At the PET-OMat-S (machine-learned potential) level, hexagonal close-packed zinc metal (under uniaxial strain of +2% in the [0001] direction) shows a strain energy of 0.221 meV/atom and a uniaxial tensile stress (negative in compression) of 0.242 GPa.
At the MACE-MPA-0 (machine-learned potential) level, PbSi3Ge4 (P3m1) (-1.5% biaxial strain in the (0001) plane) shows a strain energy of 3.775 meV/atom and an average in-plane normal stress (+ tensile, − compressive) of -1.692 GPa.
According to CHGNet 0.3.0 (machine-learned potential), pentaniobium trisilicide (No. 140) (+1% biaxial strain parallel to (001)) has a strain energy of 1.247 meV/atom and an average in-plane normal stress (+ tensile, − compressive) of 1.252 GPa.
According to DFT-PBEsol, a two-dimensional (2D) nanosheet of carbon (under an in-plane biaxial strain of +3.2%) has a strain energy of 65.34 meV/atom and an average in-plane stress σ2D (+ tensile, − compressive) of 11.60 N/m.